* β-Si3N4(0001) surface with 6.0 Cl atoms and 6.0 NH groups per nm², reaction Ru(dmbd)(CO)3 → Ru(dmbd)(CO)2* + CO (Ru(dmbd)(CO)3 = tricarbonyl(2,3-dimethylbutadiene)ruthenium), 1.50 nm² cell: r²SCAN+rVV10 dTS(Ru–Cl) of the bond formed in the reaction 3.07 Å, dTS(Ru–C) of the bond cleaved in the reaction 2.83 Å, lower limit of the transition-state imaginary frequency 74 cm^-1, ZPE(TS) − ZPE(separated reactants) -0.05 eV